Simulation summary

A V_{Zr} center in CsKZrS3 (space group C2/c, no. 15) (growth conditions giving the lowest defect formation energy) was studied in r2SCAN+rVV10 with HSE06 band edges (remark: further charges may be stable), where its defect formation energy of the -2 charge state for EF at the valence band edge equals 5.47 eV, its defect formation energy of the -3 charge state for EF at the valence band edge equals 8.47 eV and its defect formation energy of the -4 charge state for EF at the valence band edge equals 11.17 eV.

K on Ba's site in BaPd(PO4)2 (space group C2/m) (in equilibrium with the phases into which the crystal would decompose) was studied in r2SCAN with HSE06 band edges (remark: further charges may be stable), where its E_form (EF at midgap) equals 0.37 eV.

Within r2SCAN, the (101) surface of CaGa2Al2 (space group I4/mmm) (ending in half a plane of Ca over Al) is found to have a direction-averaged surface stress (tensile positive) of 0.6 N/m.

He hopping between interstitial positions in wurtzite aluminum nitride (q = 0) was studied in RPA+ on r2SCAN's orbitals (remark: this method missed its lab check), where its activation energy for migration along [0 0 1] equals 1.78 eV.